First-principles data

With DFT (r2SCAN), we obtain for the (121) surface of Hf2AlSi2 [Immm, No. 71] (outermost layer Hf, subsurface Si) a surface energy of 1.39 J/m2.